Simulation summary

## distrontium nitride (R-3m), lattice fixed to that of Ca2N
PBE+D3(BJ) results
density of states within about 0.2 eV of the Fermi energy: 0.388 states/eV per atom
average electron speed at the Fermi level: 3.909 10⁵ m/s